Simulation summary

tetragonal Zr₄TiZn(110) slab in No. 123, 8.7 Å thick film
functional: LDA
remark: doubtful: it includes the strain energy of another functional's geometry
surface energy: 1.91 J/m^2

KAs in P212121, (001) surface, 17.3 Å film
functional: PET-OMAD-S (machine-learned potential)
surface energy: 0.21 J/m^2

orthorhombic MgPd₆Zn₅(010) slab in No. 65, 18.4 Å thick film
functional: r2SCAN
surface energy: 1.50 J/m^2

tetragonal NiCuIn₄(101) slab in No. 123, 10.7 Å thick film
functional: r2SCAN
surface energy: 0.93 J/m^2

tetragonal Sr₂Ti₂As₂OF₂(100) slab in No. 139, 4.0 Å thick film
functional: r2SCAN
surface energy: 0.97 J/m^2

tetragonal BaAu₂(110) slab in No. 141, 4.7 Å thick film
functional: PET-OMat-S (machine-learned potential)
surface energy: 0.42 J/m^2

rhombohedral Al₄NP₃(11-20) slab in No. 160, 5.5 Å thick film
functional: LDA
remark: doubtful: it includes the strain energy of another functional's geometry
surface energy: 0.93 J/m^2

Co3Ni2 in R-3m, (11-20) surface, 7.3 Å film
functional: PBEsol
surface energy: 2.84 J/m^2